Formula & System & Functional & Remark & Result \\
\hline
interstitial H near the interface of SiO2 on relaxed Si0.25Ge0.75(001) & in the Si0.25Ge0.75, 8.6 Å from interface 1, relaxed at charge +1 with bonds to 1 Ge + 1 Si and at charge -1 with bonds to 1 Si & HSE06 & one site in one model & net spin magnetic moment in charge state +1 0.00 μB; length of the shortest bond formed by the H atom, with Si, charge state +1 1.570 angstrom; intrinsic atomic orbital charge, H atom, q = +1 -0.12 e \\
O_i close to the Si(110)–SiO2 boundary & distance to interface 1 = 4.8 Å, in a-SiO2, CN(Si) = 2 at q = 0, CN(Si) = 2 at q = -2 & HSE06 & one site in one model; the defect moves or rebonds away from this site; its depth differs with its charge & net spin magnetic moment in charge state -1 1 μB; length of the shortest bond formed by the O atom, with Si, charge state -1 1.622 angstrom; intrinsic atomic orbital charge, O atom, q = -1 -0.93 e; largest local magnetic moment by Hirshfeld analysis, on O, charge state -1 0.54 μB \\
extra oxygen atom in an interstitial position near the boundary between HfO2 (amorphous) and MoS2 (monolayer) & 5.5 Å deep in the a-HfO2 layer measured from interface 1, with bonds to 1 Hf and 1 O when charged +1, and to 3 Hf when charged -2 & HSE06+D3(BJ) & one site in one model & net spin magnetic moment in charge state +1 1 μB; closest-neighbor bond length of the O atom, to another O, charge state +1 1.343 angstrom; intrinsic atomic orbital charge, O atom, q = +1 -0.13 e; largest local magnetic moment by Hirshfeld analysis, on O, charge state +1 0.59 μB \\
interstitial O near the interface of Al2O3 on cation-terminated In0.5Ga0.5As(001) & 0.8 Å into the In0.5Ga0.5As from interface 2, the lower cation-terminated (001) face of In0.5Ga0.5As against Al2O3, bonded to 1 As + 1 In at charge 0, bonded to 1 Ga + 2 In at charge -2 & HSE06 & one site in one model & net spin magnetic moment in charge state 0 0.00 μB; length of the shortest bond formed by the O atom, with As, charge state 0 1.746 angstrom; intrinsic atomic orbital charge, O atom, q = 0 -0.82 e \\
Si vacancy near the interface of an Al2O3 layer on 4H-SiC(0001) & interface 1: Al2O3 on the (0001) Si-polar face of 4H-SiC, site 3.3 Å into the 4H-SiC, 4 C neighbours & HSE06 & one site in one model & net spin magnetic moment in charge state -4 0.00 μB; smallest C-C interatomic distance across the vacant site (charge state -4) 3.29 angstrom \\
Ge monovacancy in the vicinity of the Si0.75Ge0.25(110)/SiO2 interface with Si0.75Ge0.25 epitaxially strained to Si & 4.6 Å into the Si0.75Ge0.25 from interface 2, site bonded to 4 Si & HSE06 & one site in one model & net spin magnetic moment in charge state -2 0.00 μB; smallest Si-Si interatomic distance across the vacant site (charge state -2) 2.47 angstrom \\
substitutional Cu on an In site near the amorphous HfO2/amorphous In3GaZn2O8 interface & 0.6 Å from interface 2 in a-In3GaZn2O8, coordinated by 6 O & HSE06 & one site in one model & net spin magnetic moment in charge state -2 0.00 μB; length of the shortest bond formed by the Cu atom, with O, charge state -2 2.052 angstrom; intrinsic atomic orbital charge, Cu atom, q = -2 0.75 e \\
gallium vacancy near the interface of SiO2 with the two polar faces of GaN & GaN side of interface 1, the Ga-face (0001) of GaN facing SiO2, 5.9 Å in, 4 N neighbours & HSE06 & one site in one model & net spin magnetic moment in charge state -2 1 μB; smallest N-N interatomic distance across the vacant site (charge state -2) 3.43 angstrom; largest local magnetic moment by Hirshfeld analysis, on N, charge state -2 0.75 μB \\
Se vacancy filled by CH3 in a freestanding 2H-MoSe2 monolayer & - & HSE06 & the same atoms are lower as another defect; such sites, shapes and spins missed their lab check & net spin magnetic moment (q = +1) 0.0 μB; net spin magnetic moment (q = 0) 1 μB \\
an As vacancy near the interface of pseudomorphic Al0.25Ga0.75As on GaAs(001) & 0.7 Å into the GaAs from interface 1, at a site bonded to 4 Ga & HSE06 & one site in one model & net spin magnetic moment in charge state -1 0.00 μB; smallest Ga-Ga interatomic distance across the vacant site (charge state -1) 2.79 angstrom \\
Ga on As's site near the interface of HfO2 on GaAs(110) & 5.2 Å into the GaAs from interface 1, the upper (110) face of GaAs against HfO2, at a site bonded to 4 Ga & HSE06 & one site in one model & net spin magnetic moment in charge state -2 0.00 μB; closest-neighbor bond length of the Ga atom, to another Ga, charge state -2 2.374 angstrom; intrinsic atomic orbital charge, Ga atom, q = -2 -0.39 e \\
O vacancy with 2 N in place of 2 O beside it near the interface of orthorhombic Hf0.5Zr0.5O2(100) on amorphous SiO2 & 0.3 Å deep in the o-phase Hf0.5Zr0.5O2, relative to interface 1 & HSE06 & one site in one model & net spin magnetic moment in charge state +2 0.00 μB \\
nitrogen vacancy near the Si3N4/GaN(1-100) interface & 1.3 Å from interface 2 in a-Si3N4, coordinated by 3 Si & HSE06 & one site in one model & net spin magnetic moment in charge state +1 0.00 μB; smallest Si-Si interatomic distance across the vacant site (charge state +1) 2.60 angstrom \\
one N atom on free-standing graphene with a six-atom hole (one ring) whose 6 rim atoms are replaced by O & where it lands & RPBE-D3(0) on r²SCAN+rVV10 geometries & bonds of the sheet break open & total magnetization 0.00 μB \\
C vacancy with added 2 H near the interface of SiO2 on the polar faces of 4H-SiC & at a depth of 3.8 Å in 4H-SiC, measured from interface 1 between its Si face (0001) and SiO2 & HSE06 & one site in one model & net spin magnetic moment in charge state -1 1 μB; largest local magnetic moment by Hirshfeld analysis, on Si, charge state -1 0.17 μB \\
interstitial H near the interface of SiO2 on the polar faces of Al0.25Ga0.75N & 1.5 Å into the amorphous SiO2 from interface 1, the metal face, (0001), of Al0.25Ga0.75N against SiO2, bonded to 1 N at charge +1, bonded to 1 Al at charge -1 & HSE06 & one site in one model & net spin magnetic moment in charge state -1 0.00 μB; length of the shortest bond formed by the H atom, with Al, charge state -1 1.544 angstrom; intrinsic atomic orbital charge, H atom, q = -1 -0.21 e \\
interstitial Cl near the interface of amorphous SiO2 on amorphous InGaZnO4 & 0.1 Å into the amorphous InGaZnO4 from interface 2, bonded to 1 O at charge +1, bonded to 1 In + 1 Si at charge -1 & HSE06 & one site in one model & net spin magnetic moment in charge state -1 0.00 μB; length of the shortest bond formed by the Cl atom, with Si, charge state -1 2.469 angstrom; intrinsic atomic orbital charge, Cl atom, q = -1 -0.32 e \\
near-interface V_O in a ZrO2/SiO2/Si(001) heterostructure & located 1.8 Å into the amorphous ZrO2 film from interface 3, the second SiO2/ZrO2 interface, bonded to 3 Zr atoms & HSE06 & one site in one model & net spin magnetic moment in charge state +2 0.00 μB; smallest Zr-Zr interatomic distance across the vacant site (charge state +2) 3.51 angstrom \\
a W vacancy near the interface of amorphous HfO2 on monolayer WSe2 & 3.2 Å into the monolayer WSe2 from interface 2, at a site bonded to 6 Se & HSE06+D3(BJ) & one site in one model; the carrier is trapped on other atoms nearby & net spin magnetic moment in charge state -4 2 μB; smallest Se-Se interatomic distance across the vacant site (charge state -4) 3.16 angstrom; largest local magnetic moment by Hirshfeld analysis, on W, charge state -4 0.42 μB \\
near-interface Ge dangling bond backed by three Ge, GeO2 on Ge(110) & 0.9 angstroms inside the germanium from interface 1 & HSE06 & one site in one model & net spin magnetic moment in charge state +1 0.00 μB; closest-neighbor bond length of the Ge atom, to another Ge, charge state +1 2.410 angstrom; intrinsic atomic orbital charge, Ge atom, q = +1 0.20 e \\
interstitial oxygen near the interface between amorphous Al2O3 and the underlying amorphous In3GaZn2O8 & 6.2 Å inside amorphous In3GaZn2O8 from interface 2, 1×In + 2×O bonding in charge state +2, 2×In + 1×Zn in charge state -2 & HSE06 & one site in one model & net spin magnetic moment in charge state +1 1 μB; closest-neighbor bond length of the O atom, to another O, charge state +1 1.442 angstrom; intrinsic atomic orbital charge, O atom, q = +1 -0.43 e; largest local magnetic moment by Hirshfeld analysis, on O, charge state +1 0.80 μB \\
interstitial O near the interface of Al2O3 on Al0.25Ga0.75N(0001) & 3.8 Å into the amorphous Al2O3 from interface 1, the Ga face, (0001), of Al0.25Ga0.75N against Al2O3, bonded to 2 Al + 1 O at charge 0, bonded to 3 Al at charge -2 & HSE06 & one site in one model & net spin magnetic moment in charge state -1 1 μB; length of the shortest bond formed by the O atom, with Al, charge state -1 1.845 angstrom; intrinsic atomic orbital charge, O atom, q = -1 -0.71 e; largest local magnetic moment by Hirshfeld analysis, on O, charge state -1 0.48 μB \\
one He atom on free-standing graphene with a trivacancy & at the vdW adsorption minimum & RPBE-D3(0) on r²SCAN+rVV10 geometries & - & total magnetization 1 μB \\
regular Si-Si bond with added S near the interface of Si4O5N2 on Si(001) & within non-crystalline Si4O5N2, 0.1 Å from interface no. 2 & HSE06 & one site in one model; the passivant doesn't stay bonded at the defect & net spin magnetic moment in charge state -1 1 μB; length of the shortest bond formed by the S atom, with Si, charge state -1 2.161 angstrom; intrinsic atomic orbital charge, S atom, q = -1 -0.53 e; largest local magnetic moment by Hirshfeld analysis, on Si, charge state -1 0.23 μB \\